With DFT-LDA, we obtain for rutile TiO2 with 2 Ga_Ti and 1 V_O per 8-f.u. cell (lowest-energy configuration found, (101) film coherently strained to IrO2, space group P1, ideal rutile axes) (remark: not checked against measurements; for one orientation of the dopants; undoped rutile TiO2 comes out much too soft; includes local shifts around the defects) an average polar displacement of Ti along a of 0.053 angstrom, an average Ti polar off-centering along b of 0.057 angstrom, a site-averaged Ti polar displacement δ_c of 0.068 angstrom and an ionic polarization calculated from formal charges of 11.4 μC/cm².
With LAK, we obtain for AuSi3Sr [I4mm, #107] (r²SCAN geometry) a ⟨v_F⟩ of 9.91 ×10⁵ m/s.